Calculated properties

According to PET-OMat-S+D3(BJ) (machine-learned potential), In₂Ga₂Se₃Te [P3m1, #156] has a volume of 28.3 Å³ per atom.

At the rev-vdW-DF2 level, CdGe₂SnTe₅ [P3m1, #156] shows a density of 6.520 g/cm³, a mean distance to the nearest neighbour of 2.947 Å, a lattice constant a of 4.276 Å, a lattice constant c of 16.31 Å and a mean distance from the Cd site to its 6 nearest neighbours of 3.005 Å.

According to HSE06@PBE, Sn5ZnO6 [Pm] has a calculated band gap of 1.09 eV.

According to r2SCAN meta-GGA, Ge₂As₂Te₅ [P3m1, #156] (P3m1 configuration, 29% heteroatomic pairs) has a calculated band gap of 0.00 eV.

At the DFT (PBE) level, Hf₂FeIr₅B₂ [P4/mbm, #127] shows a largest spin moment on one atom of 2.940 μB.

According to PBE+U, BaCrSi₃O₉ [P6̄c2, #188] has a calculated gap between filled and empty bands at the mesh's k-points, which can be wider than the band gap (0 if under 0.1 eV) of 1.09 eV.

At the r2SCAN meta-GGA level, Cd₂ZnTe₃ [P3m1, #156] shows a volume of 32.7 Å³ per atom.

At the rev-vdW-DF2 level, a sheet of Hf₂VS₆ shows a magnetic moment of 0.11 μB per atom.